1. second intermediate in the aqueous oxidation of the Si-H bond of SiF3-H by peracetic acid with HF, 3 further explicit waters, etchant at 1 mol/L, its parts already together, multistep oxidation; at this point: adduct: B3LYP-D4/C-PCM Si-H distance (bond to the leaving group) 1.492 Å, Si-O distance (new bond) 1.926 Å, angle between the new bond and the bond to the leaving group 82 degrees
2. CH2CHCH2O* + O* → CH2CHCHO* + OH* on Ni(111): RPBE//rev-vdW-DF2 (remark: not checked against measurements) reaction energy (each species adsorbed separately) -0.21 eV
3. metallic rhodium (Rh) (space group Fm-3m), substitutional Mn-Mn pair on Rh sites, separated by 2.71 Å in a supercell with 108 lattice sites, nominal site-to-site distance 2.69 Å, 4 host atoms adjacent to both, local moments oppositely aligned: PBEsol on rescaled r²SCAN geometries (remark: the same calculation in r2SCAN missed its lab check on indium's pairs in Cu and Ag) binding energy (positive if they attract) -0.019 eV
4. WC (space group P-6m2), WC-type structure, in biaxial tension in (11-20), equal strains in the plane, free along its normal: GGA-PBEsol mean in-plane true stress (at 0.8% biaxial strain) 7.22 GPa, mean in-plane true stress (at 2% biaxial strain) 17.5 GPa, mean in-plane true stress (at 4% biaxial strain) 32.6 GPa, mean in-plane true stress (at 6% biaxial strain) 45.2 GPa, mean in-plane true stress (at 8% biaxial strain) 55.3 GPa, mean in-plane true stress (at 10% biaxial strain) 62.8 GPa
5. (0001) surface of β-Si3N4 bearing 6.0 NH2 and 6.0 NH per square nanometer, band of the symmetric N-H stretch of NH2 bonded to Si (one mode per cell) at the reacting site after the step Ru(chd)(CO)3 → Ru(chd)(CO)2* + CO (chd = 1,3-cyclohexadiene), computational cell 1.5 nm² in area: r²SCAN+rVV10 (remark: such values missed their lab check in r2SCAN+rVV10; the product may have lower forms) harmonic wavenumber 3480 cm-1, anharmonic wavenumber (Morse estimate) 3321 cm-1, harmonic wavenumber with D in place of H 2517 cm-1
6. a-InGaO (In:Ga = 1:5), O atom (of those within 4 Å) whose 1s level changes most at an O vacancy (charge 0): r²SCAN with half a core hole (remark: such values missed their lab check; a learned potential made the glass; some sites include a lasting rearrangement of the glass) onset of the O K-edge absorption (where the cross-section reaches 0.25 Mb, with 1 eV broadening, calibrated to ZnO's measured peak, mean over the 11 sites where it's bonded to 1 In and 2 Ga) 532.00 eV, centroid of the O K-edge absorption (over 528 to 548 eV, with 1 eV broadening, calibrated to ZnO's measured peak, mean over 32 sites) 539.08 eV, centroid of the O K-edge absorption (over 528 to 548 eV, with 1 eV broadening, calibrated to ZnO's measured peak, lowest of 32 sites) 538.37 eV, centroid of the O K-edge absorption (over 528 to 548 eV, with 1 eV broadening, calibrated to ZnO's measured peak, highest of 32 sites) 539.63 eV, scatter (1σ) of the centroid of the O K-edge absorption (over 32 sites) 0.28 eV, centroid of the O K-edge absorption (over 528 to 548 eV, with 1 eV broadening, calibrated to ZnO's measured peak, mean over the 4 sites where it's bonded to 2 Ga) 539.05 eV
7. amorphous phase of In-Ga-Zn-O with 1:3:6 cation stoichiometry, O atom (bonded to 1 In, 1 Ga and 2 Zn; 3.32 Å from the defect) at an O vacancy (charge +2; the missing O was bonded to 1 In and 3 Zn; nearest metals Zn at 2.2 Å, Zn at 2.2 Å, Zn at 2.3 Å, In at 2.4 Å and Zn at 3.0 Å): HSE06 on r²SCAN geometries (remark: such values missed their lab check; a learned potential made the glass; includes a lasting rearrangement of the glass) quadrupole coupling C_Q of ¹⁷O 2.03 MHz
8. zinc(II) sulfide (ZnS) (space group F-43m), tensile axis ∥ [111], all other σ_ij = 0: r²SCAN distance between the Zn-S neighbours that the load stretches most (at 12.5% tensile strain) 2.566 Å, distance between the Zn-S neighbours that the load stretches most (at 13.8% tensile strain) 2.621 Å, distance between the Zn-S neighbours that the load stretches most (at 15% tensile strain) 2.684 Å, distance between the Zn-S neighbours that the load stretches most (at 17.5% tensile strain) 2.850 Å
9. Ge(001) surface with a 2×1 surface unit cell and Cl termination, reaction BH3(g) + Cl* → BH2* + HCl(g) (exchange with a surface group; the two bonds swap partners) at a surface Ge atom, slab model with a 2.56 nm² lateral cell: ωB97M-V//r²SCAN+rVV10 (remark: not checked against measurements) adsorption energy before reaction (negative if bound) -0.47 eV, reaction energy (from the separated reactants to the separated products) 0.37 eV
10. SiH2I adsorbed on the Si-terminated (112) surface of tetragonal WSi2 precovered with Si at 14.5 nm⁻², slab area 1.24 × 10⁻¹⁴ cm² per cell: rev-vdW-DF2 (remark: an adsorbed state may be short-lived; the search may have missed a lower arrangement of the layer) shortest bond from adsorbate Si to surface Si 2.35 Å, longest Si-H bond length within the adsorbate 1.50 Å, Si-I bond length within the adsorbate 2.49 Å
11. protonolysis reaction SnH2Cl2(g) + H2(g) → SnH3Cl(g) + HCl(g): PW6B95-D3(BJ)//ωB97X-D3(BJ) reaction enthalpy at 298 K 74.8 kJ/mol
12. HfO2:Ca,Nb (6.25 and 12.5 cat%, respectively) in the monoclinic P21/c phase, no applied stress, one SQS realization with cell contents Hf26Nb4Ca2O64: GGA-PBEsol (remark: not checked against measurements) shortest edge of the pseudocubic cell 5.098 Å, middle edge of the pseudocubic cell 5.179 Å, longest edge of the pseudocubic cell 5.262 Å